Task: estimate the r2SCAN shifted to the HSE06 gap result for Sr3Al2TiO8 (P-3m1).
Answer: photon energy hν at the 1 per micron onset of direct absorption 4.16 eV, computed absorption onset relative to the band gap 0.13 eV, photon energy hν at the 10 per micron onset of direct absorption 5.06 eV, α_direct at λ = 589 nm 0.00 per μm and ideal PCE at 0.5 μm absorber thickness (direct transitions only) 0.0 %

Q: What does DFT-r2SCAN give for BaMg2RhGa (P4/mmm)?
A: The DOS at the Fermi level is 0.38 per eV per atom.

Task: estimate the r2SCAN shifted to the HSE06 gap result for LiLaBe2H8 (P-3).
Answer: ordinary-ray index of refraction at a wavelength of 589 nm 2.02 and refractive index nc at 589 nm 2.01

Q: What does r2SCAN+rVV10 give for C12H7N3OS (Cc)?
A: The magnitude of CQ(S) is 37.7 MHz and the highest S NQR frequency is 20.8 MHz.

Q: What does DFT-r2SCAN give for MoNiPdPt (P4mm)?
A: The absorption cross section per particle volume (C_abs/V) for a small sphere immersed in water, 400 to 700 nm is 9.7 μm²/μm³ and the absorption cross section per particle volume (C_abs/V) for a small sphere immersed in water, 700 to 1350 nm is 3.0 μm²/μm³.

Q: What does r2SCAN+rVV10 give for CsTaCl6 (C2/c)?
A: The principal EFG component Vzz at the Cs site is -0.69 ×10²¹ V/m², the EFG asymmetry parameter η at the Cs site is 0.43, the magnitude of CQ(Cs) is 0.057 MHz, the highest Cs NQR frequency is 0.012 MHz, the principal EFG component Vzz at the Ta site is -1.18 ×10²¹ V/m² and the EFG asymmetry parameter η at the Ta site is 0.43.

Task: estimate the DFT-r2SCAN result for K2NaAg3(CN)6 (P-31m).
Answer: EFG asymmetry parameter η at the Ag site 0.03, principal EFG component Vzz at the C site -6.35 ×10²¹ V/m², EFG asymmetry parameter η at the C site 0.00, principal EFG component Vzz at the N site -8.13 ×10²¹ V/m², EFG asymmetry parameter η at the N site 0.01 and magnitude of CQ(N) 4.02 MHz

Q: What does DFT-r2SCAN give for MnPd4Pt4 (I4/mmm)?
A: The magnetic moment per atom is 0.72 μB/atom.

Task: estimate the r2SCAN+rVV10 result for C16H12N8Zn (C2/c).
Answer: Zn 3d orbital occupancy per atom 9.9, DOS-weighted average of E − E_VBM over occupied Zn 3d states -4.20 eV, C 2p orbital occupancy per atom 2.7, DOS-weighted average of E − E_VBM over occupied C 2p states -4.63 eV, N 2p orbital occupancy per atom 3.8 and DOS-weighted average of E − E_VBM over occupied N 2p states -3.56 eV

Q: What does r2SCAN+rVV10 give for Tl3SrGa3I8 (R-3m)?
A: The principal EFG component Vzz at the Tl site is -2.89 ×10²¹ V/m², the EFG asymmetry parameter η at the Tl site is 0.05, the principal EFG component Vzz at the Sr site is 0.60 ×10²¹ V/m², the EFG asymmetry parameter η at the Sr site is 0.00, the magnitude of CQ(Sr) is 4.40 MHz and the highest Sr NQR frequency is 0.733 MHz.

Q: What does r2SCAN+SOC give for RbNa3(NO3)4 (R32)?
A: The spin-orbit-induced spin splitting in the valence band is 0.00 meV and the spin-splitting energy ΔE (CB) is 0.00 meV.

Task: estimate the DFT-r2SCAN result for LaTiO2N (Imma).
Answer: Eg (r2SCAN, no SOC) 1.27 eV